AlBAs2 in R3m / LDA / c33: 237.4 GPa / c44: 52.75 GPa / VRH Poisson's ratio: 0.232 / empirical Vickers hardness estimate: 9.314 GPa / polycrystalline longitudinal elastic wave velocity v_l: 6.358 km s⁻¹ / polycrystalline transverse sound velocity: 3.758 km s⁻¹
HfSi5C6 in P3m1 / GFN1-xTB (tight binding) / c33: 358.6 GPa / c44: 4.26 GPa
SrNbO2S in P4/mmm / LDA / c33: 249.2 GPa / c44: 29.22 GPa / VRH Poisson's ratio: 0.298 / polycrystalline longitudinal elastic wave velocity v_l: 6.820 km s⁻¹ / polycrystalline transverse sound velocity: 3.659 km s⁻¹ / Debye temperature Θ_D from the average sound velocity: 486.6 K
dilanthanum triselenide in R-3m / PBE+D3(BJ) / c33: 32.75 GPa / c44: 5.67 GPa / VRH Poisson's ratio: 0.332
Rb3Cl2Br in P-6m2 / PBE+D3(BJ) / c33: 34.33 GPa / c44: 9.78 GPa
Zn2SSe in P-4m2 / r2SCAN+D3(BJ)-ATM / c33: 100.2 GPa / c44: 45.34 GPa / VRH Poisson's ratio: 0.306 / polycrystalline longitudinal elastic wave velocity v_l: 4.940 km s⁻¹ / polycrystalline transverse sound velocity: 2.610 km s⁻¹ / Debye temperature Θ_D from the average sound velocity: 315.5 K
wurtzite CdS in P63mc / PBE / c33: 86.78 GPa / c44: 14.89 GPa / VRH Poisson's ratio: 0.356 / polycrystalline longitudinal elastic wave velocity v_l: 4.090 km s⁻¹ / polycrystalline transverse sound velocity: 1.935 km s⁻¹ / Debye temperature Θ_D from the average sound velocity: 218.5 K; vs experiment: C33 93.8 GPa (hexagonal, single crystal, constant electric field), C44 15.04 GPa (wurtzite), Poisson's ratio 0.38 (hexagonal, polycrystal, 293 K), longitudinal speed of sound 4.47 km/s, transverse speed of sound 1.84 km/s (wurtzite), Debye temperature 219 K (wurtzite, 0 K)
Al2PAs in P3m1 / LDA / c33: 167.1 GPa / c44: 36.01 GPa / VRH Poisson's ratio: 0.269 / empirical Vickers hardness estimate: 6.697 GPa / polycrystalline longitudinal elastic wave velocity v_l: 6.683 km s⁻¹ / polycrystalline transverse sound velocity: 3.759 km s⁻¹
rubidium iodide in P63/mmc, 1 GPa, relaxed from P63/mmc / PBE / c33: 23.89 GPa / c44: 9.60 GPa
MgZnCl4 in P-4m2 / LDA / c33: 32.78 GPa / c44: 5.77 GPa / VRH Poisson's ratio: 0.403
InAl2As2P in P3m1 / r2SCAN / c33: 145.3 GPa / c44: 35.57 GPa / VRH Poisson's ratio: 0.266 / empirical Vickers hardness estimate: 6.129 GPa / polycrystalline longitudinal elastic wave velocity v_l: 5.596 km s⁻¹ / polycrystalline transverse sound velocity: 3.160 km s⁻¹
W3Nb2 in I4/mmm / PBEsol / c33: 434.5 GPa / c44: 98.37 GPa / free-carrier plasma energy averaged over all directions: 7.315 eV / ω_p (basal plane): 7.569 eV / intraband plasma frequency ω_p (E ∥ c): 6.780 eV / mean ρ_0 × λ over crystal directions: 7.941 10⁻¹⁶ Ω m²
SiGe in P-6m2 / LDA / c33: 203.0 GPa / c44: 48.21 GPa
Zr2SSe3 in P3m1 / GFN1-xTB (tight binding) (remark: doubtful: it relaxed to a cell whose proportions differ from the given one's by over 8%) / c33: 68.74 GPa / c44: 4.49 GPa / VRH Poisson's ratio: 0.361
WReSe3Te in P3m1 / PBE+D3(BJ) / c33: 67.08 GPa / c44: 22.40 GPa / VRH Poisson's ratio: 0.213
niobium monophosphide in P-6m2 / optB88-vdW / c33: 378.0 GPa / c44: 173.5 GPa